Calculations on ordered In₃Te₀.₅Se₁.₅S₂ (P1, No. 1) with DFT-LDA (remark: doubtful: it includes the strain energy of another functional's geometry) yield an excess enthalpy over a mechanical mixture of C2/m In₃Se₂S₂ and C2/m In₃Te₂S₂ of 0.972 meV atom⁻¹.